Simulation summary

Crystal; Symmetry; System; Method; Remark; Fermi-contact hyperfine coupling a for silicon-29 [MHz]; ²⁹Si dipolar hyperfine coupling T (A∥ = a_iso + 2T) [MHz]
4H-silicon carbide; P6₃mc, hexagonal; S-vacancy pair (S_C–V_Si), 4H polytype, charge +1, spin 3/2, on the hexagonal site of Si and the quasi-cubic site of C, about Cs symmetry, nucleus: Si with 4 C at 1.84 to 1.89 Å, 1.84 Å from the atom with the most spin; r²SCAN on HSE06 geometries; "a state with opposed spins is lower; the ground state is unsure; the isotropic part lacks core polarization"; 11.4; 0.23
c-silicon; -; Au-Bi pair (Au_Si–Bi_Si), charge +1, spin 3/2, about C3v symmetry, nucleus: Si with 3 Si at 2.34 Å and 1 Au at 2.41 Å, 2.41 Å from the atom with the most spin, mean of 3 alike; DFT-HSE06; "the ground state is unsure; the isotropic part lacks core polarization"; -22.2; -11.3